DFT results

tetragonal Co₂FePd in P4mm; DFT (PBE); total magnetic moment per atom 1.66 μB/atom
cubic titanium disulfide in Fd3̄m, (001) biaxial strain, ε_∥ = +2.25%, ε_⊥ = 0; PET-OMAD-S+D3(BJ) (machine-learned potential) (remark: without LO-TO splitting); ω_max(Γ) 372 cm⁻¹
orthorhombic Co₃Fe₂Ni₃ in Pmmm, under biaxial strain of +3% in the (001) plane; DFT (PBE); cell volume per atom 11.4 A^3/atom
cubic Al₃BN₄ in P4̄3m, under biaxial strain of +2.4% in the (001) plane; DFT (PBE); direction-averaged optical dielectric constant 4.895; long-wavelength index of refraction (isotropic average) 2.213; linear birefringence (e-ray index minus o-ray index) 0.001
cubic EuHfKO₆W in F4̄3m; DFT (PBEsol) (remark: doubtful); average DOS within approximately ±0.2 eV of the Fermi level 0.306 states/eV per atom; spin polarization near E_F 30.84 %
rhombohedral AlBi₂FeO₆ in R3; DFT (LDA) (remark: not the ground state); effective mass of electrons 3.24 m0
trigonal AlGa₂P₃ in P3m1, under biaxial strain of +0.5% in the (112̄0) plane; GFN1-xTB (tight binding); cell volume per atom 22.3 A^3/atom
rhombohedral C₂SiZr in R3m, uniaxial strain ε = +0.8% along [0001]; rSCAN; computed minimum direct band gap 1.248 eV